BiNO₂F₆ (Cmmm) was studied in LDA, where its calculated minimum vertical band gap equals 3.046 eV.